(110)-oriented Mn4CuAl5 surface (space group P4/mmm, No. 123), 3.9 Å thin film by DFT (PBEsol) => mean distance to the nearest neighbour 2.502 Å, distance between the film's outermost nuclei 2.249 Å, shortest distance between two atoms 2.443 Å
(110)-oriented GaGe2Sb surface (space group I-42d, No. 122), 10.4 Å thin film by DFT (r2SCAN) => mean distance to the nearest neighbour 2.511 Å, distance between the film's outermost nuclei 9.181 Å, shortest distance between two atoms 2.438 Å
SrMoW5S8 (space group P1, No. 1) by DFT (r2SCAN) (remark: doubtful: the cells may differ in a second way, such as a distortion that only some of them made, so their differences needn't come from the stated change) => mean distance to the nearest neighbour 2.451 Å, lattice constant a 6.563 Å, lattice constant b 6.635 Å, lattice constant c 6.679 Å, mean distance from Mo to its 9 nearest neighbours 2.590 Å, mean distance from W to its 9 nearest neighbours 2.576 Å
TaMoSe3Te (space group Cm, No. 8), atomically thin sheet, 2 monolayers by r²SCAN+D3(BJ) => mean distance to the nearest neighbour 2.579 Å, height between the outermost atoms 10.55 Å, mean spacing of the layers 6.706 Å
(110)-oriented WMoSi2 surface (space group P4mm, No. 99), 6.7 Å thin film by DFT (r2SCAN) => mean distance to the nearest neighbour 2.572 Å, distance between the film's outermost nuclei 4.728 Å, shortest distance between two atoms 2.526 Å
TaMo2S6 (space group Cm, No. 8), atomically thin sheet, 2 monolayers by r²SCAN+D3(BJ) => mean distance to the nearest neighbour 2.410 Å, height between the outermost atoms 9.159 Å, mean spacing of the layers 6.039 Å
Co2Fe (space group I4/mcm), (101) surface, 6.8 Å film by DFT (PBEsol) => mean distance to the nearest neighbour 2.285 Å, distance between the film's outermost nuclei 5.673 Å, shortest distance between two atoms 2.262 Å
(001)-oriented ScSe2 surface (space group C2/m, No. 12), 15.7 Å thin film by hybrid DFT (HSE06) => mean distance to the nearest neighbour 2.537 Å, distance between the film's outermost nuclei 13.54 Å, shortest distance between two atoms 2.362 Å